Calculated properties

Task: estimate the DFT-r2SCAN result for OsO₃ (#47).
Answer: density 7.33 g/cm³, cohesive energy 5.22 eV/atom and states at Fermi level 0.33 per eV per atom

Q: What does DFT-r2SCAN give for Li₄Mn₃GeP₂ (#99)?
A: The density is 3.48 g/cm³, the energy above competing phases is 7 meV/atom and the cohesive energy is 3.26 eV/atom.

Q: What does r2SCAN+rVV10 give for HgCl (#14)?
A: The density is 7.55 g/cm³ and the cohesive energy is 1.74 eV/atom.
When Hg2Cl2 (I4/mmm) is measured, the cohesive energy is 631.21 kJ/mol, or 1.6355 eV per atom (enthalpy of atomisation at 298.15 K). When Hg2Cl2 (calomel, tetragonal, I4/mmm) is measured, the density is 7.15 g/cm³.

Q: What does DFT-r2SCAN give for Ni₂CoSe₃ (#193)?
A: The density is 7.16 g/cm³, the energy above competing phases is 50 meV/atom, the cohesive energy is 3.89 eV/atom and the states at Fermi level is 0.37 per eV per atom.

Task: estimate the DFT-PBE result for NaBa₂ReO₆ (#12).
Answer: density 6.49 g/cm³, energy above competing phases -79 meV/atom and cohesive energy 5.47 eV/atom

Task: estimate the r2SCAN+U+rVV10 result for CoTcI6 (R3).
Answer: density 5.52 g/cm³ and energy above competing phases -14 meV/atom

Q: What does DFT-r2SCAN give for Cs3Cu3Sb2 (R-3m)?
A: The density is 4.93 g/cm³, the energy above competing phases is 88 meV/atom and the cohesive energy is 2.64 eV/atom.

Q: What does r2SCAN+rVV10 give for Tl₃BiTe₃ (#160)?
A: The density is 8.06 g/cm³, the energy above competing phases is 97 meV/atom and the cohesive energy is 2.70 eV/atom.

Task: estimate the r2SCAN+rVV10 result for InSiSe₃ (#148).
Answer: density 5.05 g/cm³, energy above competing phases -53 meV/atom and cohesive energy 3.73 eV/atom

Q: What does r2SCAN+rVV10 give for La₂ThSnS₆ (#11)?
A: The density is 5.48 g/cm³ and the cohesive energy is 5.71 eV/atom.

Q: What does DFT-r2SCAN give for Co₂B (#70)?
A: The density is 8.28 g/cm³, the energy above competing phases is 8 meV/atom, the cohesive energy is 5.40 eV/atom and the states at Fermi level is 0.60 per eV per atom.
Experimentally, Co2B (I4/mcm) has a density of 8100 kg/m³.

Q: What does DFT-PBEsol give for TiBe₂ (#227)?
A: The density is 3.37 g/cm³ and the states at Fermi level is 0.50 per eV per atom.
Experiment gives it a density of 3.23 g/cm³.

Task: estimate the r2SCAN+U result for ZnCoF₆ (#148).
Answer: density 4.40 g/cm³ and energy above competing phases -30 meV/atom

Q: What does DFT-PBE give for KAlSiO₄ (#159)?
A: The density is 2.51 g/cm³, the energy above competing phases is -43 meV/atom and the cohesive energy is 5.82 eV/atom.
As measured, KAlSiO4 (phase not stated) has a density of 2.5 g/cm³.

Q: What does r2SCAN+rVV10 give for Cs₃AuPbGe₃ (#25)?
A: The density is 5.69 g/cm³, the energy above competing phases is 22 meV/atom and the cohesive energy is 3.01 eV/atom.

Q: What does DFT-r2SCAN give for KSc₂F₇ (#65)?
A: The density is 3.12 g/cm³, the energy above competing phases is -25 meV/atom and the cohesive energy is 5.55 eV/atom.